First-principles data

| formula | symmetry | system | method | average volume per atom [A^3/atom] |
|---|---|---|---|---|
| Ag2InGaSeTe3 | P1 | ordered P1 structure with 50% unlike-atom pairs | r2SCAN meta-GGA | 30.9 |
| FeCo5Ga2 | I4/mmm | +2% uniaxial strain along [100] | SevenNet-0 (machine-learned potential) | 11.8 |
| Ti6CSe2 | C2/m | biaxially strained by -2.4% in the (001) plane | SevenNet-l3i5 (machine-learned potential) | 15.1 |
| Rb2SnPbAsBi | Pm | - | PET-OMat-S (machine-learned potential) | 39.6 |